DFT results

Ir(111), with a quarter layer of O in fcc hollows (2×2), Ge atom (bonded to 4 Cl, and to O of the surface) of intact adsorbed GeCl4, coverage 0.98 per nm²; r2SCAN ΔSCF on r2SCAN+rVV10 geometries (remark: not checked against measurements; a 3p hole stands in for the 3d one; at best metastable, as a reacted form is lower); core-level Ge 3d5/2 binding-energy shift (relative to Ge bonded to 4 Cl in gaseous GeCl4, after adding the adsorbate-free surface's work function) -2.94 eV; initial-state part of the Ge 3d5/2 shift (relative to Ge bonded to 4 Cl in gaseous GeCl4, after adding the adsorbate-free surface's work function) -0.15 eV; final-state (screening) part of the Ge 3d5/2 shift (relative to Ge bonded to 4 Cl in gaseous GeCl4, after adding the adsorbate-free surface's work function) -2.79 eV
uncovered (111) face of copper, Ge atom (in GeH3; bonded to 3 H, and to 3 Cu of the surface) of the adsorbed product of the step GeH4 → GeH3* + H*, coverage 1.14 per nm²; r2SCAN ΔSCF on r2SCAN+rVV10 geometries (remark: not checked against measurements; a 3p hole stands in for the 3d one; the product may have lower forms); core-level Ge 3d5/2 binding-energy shift (relative to Ge bonded to 4 H in gaseous GeH4, after adding the adsorbate-free surface's work function) -2.69 eV; initial-state part of the Ge 3d5/2 shift (relative to Ge bonded to 4 H in gaseous GeH4, after adding the adsorbate-free surface's work function) 0.71 eV; final-state (screening) part of the Ge 3d5/2 shift (relative to Ge bonded to 4 H in gaseous GeH4, after adding the adsorbate-free surface's work function) -3.40 eV